First-principles data

InGaBi<sub>2</sub> [P4/mmm], +4.5% biaxial strain in the (001) plane, other dimensions held | WC | density of states within about 0.2 eV of the Fermi level 0.599 states/eV per atom | mean Fermi velocity 8.402 10⁵ m/s
Sr<sub>2</sub>CaTi<sub>2</sub>O<sub>7</sub> [I4mm], +0.75% biaxial strain in the (100) plane | DFT (PBE) | lattice constant c 20.30 Å | density 4.488 g/cm³ | mean distance to the nearest neighbour 2.104 Å | shortest distance from Ca to its first shell of neighbours 2.400 Å | longest distance from Ca to its first shell of neighbours 2.786 Å | strain normal to the (100) plane -0.445 %